When rhombohedral scandium aluminate [R32] is calculated with DFT (PBE), the enthalpy of formation is -3.18 eV per atom.

When tetragonal AgF<sub>3</sub>Rb [I4/mcm] is calculated with r2SCAN meta-GGA, the average DOS within approximately ±0.2 eV of the Fermi level is 0.226 states/eV per atom.

When Nb [Im-3m] (+0.75% biaxial strain in the (001) plane) is calculated with DFT (PBE), the average DOS within approximately ±0.2 eV of the Fermi level is 1.548 states/eV per atom, the Fermi velocity averaged over the Fermi surface is 5.458 10⁵ m/s, the E<sub>strained</sub> − E<sub>unstrained</sub> is 1.505 meV/atom and the direction-averaged in-plane stress σ<sub>ip</sub> (positive for tension) is 1.649 GPa.

We ran r2SCAN meta-GGA on fluorite-type LuH2 [Fm-3m] (+0.75% biaxial strain in the (110) plane) and found that its lowest q = 0 optical phonon frequency ν<sub>opt</sub> (minus sign if imaginary) is 949.5 cm^-1.

When rhombohedral indium(III) oxide (+1.5% biaxial strain in the (0001) plane) is calculated with DFT (PBE), the m<sub>e</sub>* is 0.14 m₀. Experimentally, unstrained In2O3 (Ia-3) has an electron mass of 0.3 m_e (crystalline).

We ran EAM (force field) on orthorhombic Fe<sub>5</sub>Ni<sub>3</sub> [C222] (remark: doubtful: it relaxed to a cell whose proportions differ from the given one's by over 8%) and found that its cell volume per atom is 10.9 Å3/atom.

We ran GW (G₀W₀@PBE) on trigonal Al<sub>2</sub>AsInP<sub>2</sub> [P3m1] (+1.12% shear strain between [1-100] and [11-20]) and found that its calculated E<sub>g</sub> (direct) is 1.353 eV.

When Sc3YAl2N6 [C2/m] is calculated with MACE-MPA-0 (machine-learned potential), the lowest q = 0 optical phonon frequency ν<sub>opt</sub> (minus sign if imaginary) is -223.9 cm^-1.

When an isolated sheet of platinum(IV) sulfide (+2% biaxial strain in its plane) is calculated with r2SCAN meta-GGA, the IP is 6.62 eV.

We ran MACE-MPA-0 (machine-learned potential) on rhombohedral CuNaNb<sub>2</sub>O<sub>6</sub> [R3] and found that its single-crystal elastic constant C44 is 35.71 GPa.

We ran DFT (PBEsol) on In2Hf2O7 [C2/m] and found that its mass density is 7.053 g/cc, its nearest-neighbor distance averaged over all atoms is 1.985 angstrom, its unit-cell parameter a is 6.752 angstrom, its b lattice parameter is 9.038 angstrom, its unit-cell edge length c is 5.469 angstrom and its lattice parameter β (conventional cell) is 99.69 deg.

When rhombohedral Ge<sub>3</sub>Sn<sub>2</sub> [R-3m] (-0.8% biaxial strain in the (0001) plane) is calculated with DFT (PBE), the cell volume per atom is 28.4 Å3/atom.

We ran WC on ZrMoPt4Si6 [Pm] (+1.5% uniaxial strain along [001], other dimensions held) and found that its average DOS within approximately ±0.4 eV of the Fermi level is 0.290 states/eV per atom.

We ran r2SCAN meta-GGA on tetragonal MnO<sub>6</sub>Sr<sub>2</sub>Ti [P4/mmm] (remark: not the ground state) and found that its net spin moment is 0.30 μ_B/atom.

We ran HSE06@PBE on Li4Cl3Br [C2/m] (+3% biaxial strain in the (001) plane) and found that its calculated E<sub>g</sub> (direct) is 6.669 eV.

We ran PET-OMat-S (machine-learned potential) on tetragonal NbRu<sub>2</sub>Ti [P4/mmm] (+2.4% shear strain between [110] and [001]) and found that its E<sub>strained</sub> − E<sub>unstrained</sub> is 2.283 meV/atom and its shear component of the stress tensor is 1.997 GPa.